{"formula": "dissociative ionization of gaseous BCl(OH) by electron impact to give BCl + OH⁺ + 2 e⁻", "xc": "B2GP-PLYP-D3(BJ)//ωB97X-D3(BJ)", "remark": "not checked against measurements", "thermochemical threshold energy at 0 K [eV]": 17.63}